Computed values

* Mn2GaGe (I4mm, #107), (110) face, 5.7-Å-thick slab: DFT-r2SCAN average nearest-neighbor distance 2.520 Å, film thickness measured between the outermost atomic centers 4.439 Å, separation of the closest pair of atoms 2.409 Å
* Ti3Mo2Pt (P4/mmm), (110) surface, 6.7 Å film: BEEF-vdW theoretical energy gap 0.00 eV
* Bi2Pt2O7 (Fd-3m, #227): DD-PBE0 theoretical widest band gap in the vicinity of the Fermi level 1.660 eV, theoretical highest occupied to lowest unoccupied eigenvalue gap 1.660 eV
* Ca2Pd3Ag (P63/mmc, #194), neutral missing Pd atom, 36-atom supercell: DFT-HSE06 density of electronic states g(E) within roughly 0.4 eV on either side of the Fermi level 0.298 states/eV per atom
* HfZrTiS6 (Cm, #8), 2D sheet, 2-layer-thick film: PET-OMat-S+D3(BJ) (machine-learned potential) energy of cleavage 0.45 J/m2
* Ba2MgAl7 (P-4m2), neutral Al vacancy (site 1 of 5), 30-atom cell, from the pure elements: r²SCAN-L (remark: doubtful: it includes the strain energy of another functional's geometry) defect formation enthalpy ΔHf 2.07 eV
* Ti2Fe (I4/mmm, #139): DFT (LDA) density of electronic states g(E) within roughly 0.2 eV on either side of the Fermi level 1.215 states/eV per atom, mean carrier speed at the Fermi energy 2.368 10⁵ m/s
* RbMnAs (P4/nmm, #129), neutral missing Rb atom, 24-atom supercell: DFT-PBEsol mean outward relaxation of the nearest neighbours around the defect -0.002 Å, largest displacement magnitude among host-lattice atoms 0.036 Å
* Sr2PdGa10 (I4/mmm), (101) surface, 8.6 Å film: DFT-r2SCAN work function Φ 4.03 eV
* MgHg4Zn3S8 (P3m1, #156), neutral missing Hg atom (site 4 of 4), 48-atom supercell: DD-RSH-CAM (remark: doubtful: the run may have ended in a false, metastable or unconverged electronic or spin state) theoretical widest band gap in the vicinity of the Fermi level 1.009 eV, theoretical highest occupied to lowest unoccupied eigenvalue gap 0.000 eV, cell spin magnetic moment 0.001 Bohr magnetons, maximum atom-resolved spin moment 0.079 Bohr magnetons
* Pd2Ni (I4/mmm, #139): DFT-r2SCAN total magnetic moment per atom 0.54 Bohr magnetons per atom
* Pb4Sn4Se2Te5S (C2/m, #12): DFT-r2SCAN ΔHf -0.42 eV per atom
* VRh4Pt4 (I4/mmm, #139), (100) face, 8.1-Å-thick slab: DFT-PBEsol work function Φ 4.79 eV
* PdAu2Zn5 (C2/m, #12), Pt dopant on a Pd site, 1 out of 4: optB88-vdW (remark: doubtful: it includes the strain energy of another functional's geometry) substitution energy E_sub -0.10 eV
* ScNi2B2C (I4/mmm, #139), (100) face, 10.0-Å-thick slab: vdW-DF3-opt2 density of electronic states g(E) within roughly 0.2 eV on either side of the Fermi level 0.519 states/eV per atom
* LaAuSTe (Pbcm, #57), As dopant on a S site, 1 out of 8: r²SCAN+D3(BJ) substitution energy E_sub 2.32 eV
* AgGaSTe (I212121, #24): DFT-HSE06 V/N 26.0 Å³ per atom
* Li2B2SeS3 (C2): RPA@r²SCAN ΔE_mix vs. I-42d LiBSe2 and I-42d LiBS2 5.433 meV/atom
* NaLaTiO4 (P4/nmm, #129), (100) face, 7.5-Å-thick slab: DFT-HSE06 IP 5.87 eV
* MgScZn3 (P21/m, #11), neutral missing Zn atom (9-fold site), 40-atom supercell: DFT-r2SCAN mean outward relaxation of the nearest neighbours around the defect -0.015 Å, largest displacement magnitude among host-lattice atoms 0.235 Å
* BaIrIn4 (Pmma), Al substituting for In (next to 2 Ir), 1 in 16: PET-MAD-S 1.6 (machine-learned potential) substitution energy E_sub -0.46 eV
* Ir7Rh3 (P-1, #2), Pt dopant on a Rh site (next to 12 Ir), 1 out of 9: HSEsol density of electronic states g(E) within roughly 0.4 eV on either side of the Fermi level 0.764 states/eV per atom
* PdAu6Sn (P-6m2, #187), neutral Pd antisite on the Au site (site 2 of 2), pure-element reservoirs, 24-atom supercell: DFT-r2SCAN defect formation enthalpy ΔHf -0.44 eV
* Cs2NiBr5 (I4mm, #107): PBEsol+DMFT largest persistent d-electron local moment in the paramagnet 1.088 Bohr magnetons, maximum instantaneous local moment of a d shell 1.429 Bohr magnetons